Computed values

compound  system  theory  remark  result
a-InGaZnO₄ with OH coverage of 6.9 nm⁻²  Cl atom (bonded to Ta, and to Zn of the surface) of intact adsorbed TaCl5, surface concentration Γ = 0.86 nm⁻²  r2SCAN+rVV10  one small patch, and a learned potential made the glass; the surface is metastable, as it has a lower form; at best metastable, as a reacted form is lower; a bond of the surface opens  length of the Cl–Ta bond 2.63 angstrom; interatomic distance of the Cl-Zn bond (adsorbate to substrate) 2.31 angstrom; height above the topmost non-hydrogen atom of the adsorbate-free surface 0.5 angstrom
bare Ru(0001) surface  Cl atom (in Cl4Ta; bonded to Ta, and to Ru of the surface; one of 3 alike) of the adsorbed product of the step TaCl5 → TaCl4* + Cl*, surface concentration Γ = 0.99 nm⁻²  r2SCAN+rVV10  the product may have lower forms  length of the Cl–Ta bond 2.44 angstrom; interatomic distance of the Cl-Ru bond (adsorbate to substrate) 2.47 angstrom; height above the topmost non-hydrogen atom of the adsorbate-free surface 2.5 angstrom
bare Mo(110) surface  Cl atom (in Cl3Ta; bonded to Ta, and to 2 Mo of the surface) of reacted TaCl5 (split into Cl3Ta (on Mo) and 2 × Cl (on Mo)), surface concentration Γ = 0.89 nm⁻²  r2SCAN+rVV10  other products may be lower  length of the Cl–Ta bond 2.47 angstrom; closest Cl–Mo contact distance to the surface 2.62 angstrom; longest adsorbate–surface Cl–Mo bond 2.68 angstrom; height above the topmost non-hydrogen atom of the adsorbate-free surface 2.3 angstrom